DFT results

- B2 FeRh (space group Pm-3m), (110) surface, 10.5 Å film: DFT (PBEsol) average nearest-neighbor distance 2.534 Å, height difference between the highest and lowest nuclei in the film 8.505 Å, smallest interatomic separation 2.479 Å
- Cu (copper), (110) face, 7.5 Å film: DFT (PBEsol) average nearest-neighbor distance 2.467 Å, height difference between the highest and lowest nuclei in the film 6.161 Å, smallest interatomic separation 2.466 Å
- Ti₂VC₃ (001) surface (space group #71), 13.5 Å film: DFT (PBEsol) average nearest-neighbor distance 2.066 Å, height difference between the highest and lowest nuclei in the film 11.83 Å, smallest interatomic separation 2.000 Å
- fcc lanthanum metal (001) surface (space group #225), 20.4 Å film: DFT (PBEsol) average nearest-neighbor distance 3.545 Å, height difference between the highest and lowest nuclei in the film 17.51 Å, smallest interatomic separation 3.516 Å
- ScAl₃N₄ (010) surface (space group #8), 8.0 Å film: DFT (PBEsol) average nearest-neighbor distance 1.870 Å, height difference between the highest and lowest nuclei in the film 6.808 Å, smallest interatomic separation 1.795 Å
- Cu₄Al (101̄1) surface (space group #166), 9.2 Å film: DFT (PBE) average nearest-neighbor distance 2.498 Å, height difference between the highest and lowest nuclei in the film 7.995 Å, smallest interatomic separation 2.484 Å
- TaNbCN (space group R3m), (11-20) surface, 6.3 Å film: DFT (PBEsol) average nearest-neighbor distance 2.087 Å, height difference between the highest and lowest nuclei in the film 4.758 Å, smallest interatomic separation 2.025 Å
- Ga6AsP2Sb3 (space group P31m), (10-10) surface, 6.2 Å film: DFT (PBE) average nearest-neighbor distance 2.454 Å, height difference between the highest and lowest nuclei in the film 4.937 Å, smallest interatomic separation 2.336 Å
- HfIn (010) surface (space group #62), 6.1 Å film: DFT (PBEsol) average nearest-neighbor distance 2.895 Å, height difference between the highest and lowest nuclei in the film 5.073 Å, smallest interatomic separation 2.872 Å
- Cs2GeCl6 (space group Fm-3m), (111) surface, 17.1 Å film: DFT (LDA) average nearest-neighbor distance 2.557 Å, height difference between the highest and lowest nuclei in the film 14.18 Å, smallest interatomic separation 2.288 Å
- LaSO (110) surface (space group #64), 8.0 Å film: DFT (PBEsol) average nearest-neighbor distance 2.191 Å, height difference between the highest and lowest nuclei in the film 6.878 Å, smallest interatomic separation 2.102 Å
- GaAl3As4 (space group P-3m1), (11-20) surface, 3.7 Å film: DFT (PBEsol) average nearest-neighbor distance 2.570 Å, height difference between the highest and lowest nuclei in the film 2.652 Å, smallest interatomic separation 2.563 Å
- Ta₂VN₃ (101̄1) surface (space group #189), 7.2 Å film: DFT (PBEsol) average nearest-neighbor distance 1.948 Å, height difference between the highest and lowest nuclei in the film 6.380 Å, smallest interatomic separation 1.854 Å
- FeMo2 (space group P-3m1), (11-20) surface, 6.5 Å film: DFT (PBEsol) average nearest-neighbor distance 2.576 Å, height difference between the highest and lowest nuclei in the film 4.272 Å, smallest interatomic separation 2.576 Å
- TiCoSi4 (space group Amm2), (010) surface, 3.5 Å film: DFT (r2SCAN) average nearest-neighbor distance 2.335 Å, height difference between the highest and lowest nuclei in the film 3.878 Å, smallest interatomic separation 2.158 Å
- GaAsP₂Se₆ (space group #146), ultrathin sheet, 1 layer: rVV10 average nearest-neighbor distance 2.384 Å, thickness between the outermost atoms 3.634 Å, a-axis length 6.731 Å